{"formula": "tetragonal ZrHf₃C₄", "sg": "No. 139", "xc": "DFT-r2SCAN", "ΔH_f [eV atom⁻¹]": -1.1}
{"formula": "La2NiN2", "sg": "I4/mmm", "xc": "DFT-HSE06", "average volume per atom [Å³ per atom]": 17}
{"formula": "tetragonal IrRu", "sg": "No. 123", "xc": "rSCAN", "DOS near E_F (about ±0.2 eV) [states/eV per atom]": 0.866, "Fermi velocity averaged over the Fermi surface [10⁵ m/s]": 7.409}
{"formula": "orthorhombic Al₃Pt₅", "sg": "No. 65", "xc": "DFT-PBEsol", "DOS near E_F (about ±0.2 eV) [states/eV per atom]": 0.303, "G_Hill [GPa]": 83.55, "Young's modulus (Voigt–Reuss–Hill average) [GPa]": 223.1, "ν_H": 0.335, "longitudinal wave speed c_L in a polycrystal [km/s]": 4.709, "polycrystalline transverse sound velocity [km/s]": 2.344}
{"formula": "trigonal V₆CN₂", "sg": "No. 149", "xc": "DFT-HSE06", "average volume per atom [Å³ per atom]": 10}
{"formula": "cubic Al₂Pd", "sg": "No. 225", "case": "+2.25% shear deformation between [110] and [001]", "xc": "HSE12", "remark": "without LO-TO splitting", "maximum zone-center phonon frequency (no LO-TO splitting) [cm-1]": 280}
{"formula": "trigonal Ta₂BaSe₆", "sg": "No. 162", "xc": "DFT-HSE06", "theoretical smallest direct gap [eV]": 1.781}
{"formula": "monoclinic InK₂RbCl₄", "sg": "No. 10", "case": "+1.5% biaxial strain parallel to (001)", "xc": "DFT (LDA)", "E_strain [meV/atom]": 0.971, "average in-plane stress (tensile positive) [GPa]": 0.345}
{"formula": "Al2BiSbO8", "sg": "Cmmm", "xc": "DFT-PBEsol", "remark": "doubtful: two programs disagree under PBEsol", "theoretical energy gap [eV]": 0.4}
{"formula": "BaLaZn2Sb2", "sg": "P-3m1", "xc": "PET-MAD-S 1.6 (machine-learned potential)", "ΔH_f [eV atom⁻¹]": -0.9}
{"formula": "tetragonal Rb₂TeO₂F₄", "sg": "No. 87", "xc": "DFT-PBEsol", "ΔH_f [eV atom⁻¹]": -2.1}
{"formula": "tetragonal InAu₂Mg₃", "sg": "No. 123", "xc": "SG4", "remark": "without LO-TO splitting", "maximum zone-center phonon frequency (no LO-TO splitting) [cm-1]": 274}